At the r2SCAN level, GaCu2NiSc4 (R-3m) shows a colour parameter L* of 70, an a* (CIELAB colour) of 0.00, a CIE b* of 0.00 and a metric chroma C*ab of 0.00.
According to r2SCAN, RhMg2Ge2 (C2/m) has a ΔEf of -0.43 eV/atom.
According to r2SCAN+rVV10, PuScI6 (C2/m) has an electron mass 6° off the c-axis of 23 m0.
According to r2SCAN, AlLiB14 (Imma) has a mean atoms-in-molecules (AIM) basin volume for Li of 3.6 Å3, a mean atoms-in-molecules (AIM) basin volume for Al of 3.6 Å3 and a mean atoms-in-molecules (AIM) basin volume for B of 8.2 Å3.
According to r2SCAN+U, IrPdMnO6 (P-31c) has a calculated E_gap of 0.00 eV.
At the r2SCAN level, Sr2Rh4GeBi3 (P-4m2) shows a product of resistivity and electron mean free path along the least favourable axis of 38.6 ×10⁻¹⁶ Ω m² and a spin polarisation of the current of 9 %.
According to r2SCAN+rVV10 shifted to the HSE06 gap, Bi2CdCs4 (R-3m) has a RI at 589 nm (polarization ⊥ c) of 2.80 and a refractive index along the c axis at 589 nm of 4.88.
At the r2SCAN+rVV10 level, ThRb2I5Cl (I4mm) shows a distance between the nearest thorium and chlorine atoms of 2.63 Å, a distance between the nearest thorium and iodine atoms of 3.03 Å and a distance between the nearest rubidium and iodine atoms of 4.05 Å.
At the r2SCAN level, Al3Pd3Y2Ca (Amm2) shows an unscreened Drude plasma energy of 4.01 eV, a lowest principal unscreened plasma frequency of 3.11 eV, a lowest-energy plasmon of 13.28 eV, a −ε′/ε″ (633 nm) of 0.38, a total solar absorptance of an opaque surface of 39 % and a luminous transmittance T_lum for a 10 nm thin film of 39 %.
According to r2SCAN+U, UGaF6 (Fm-3m) has a gap to the next-higher conduction band in the same spin channel of 0.00 eV, a mh* of 4.9 m0, a valence-band density-of-states effective mass of 9.1 m0, a NV (300 K) of 6.9e+20 per cm³ and a VB1–VB2 splitting in the spin channel of the VBM of 0.01 eV.
At the r2SCAN level, Rb4Cd3F10 (I4/mmm) shows a conduction-band density-of-states effective mass of 0.51 m0, an effective density of states at the conduction band edge at 300 K of 9.2e+18 per cm³, a spacing of the two lowest CBs of 0.57 eV, a mh* of 1.9 m0, a valence-band density-of-states effective mass of 3.7 m0 and a NV (300 K) of 1.8e+20 per cm³.
According to r2SCAN, Sr3Rh7Ga2 (R-3m) has a width of the hyperbolic frequency range of 0.00 eV and an avg. Im ε_inter for λ from 800 to 2500 nm of 57.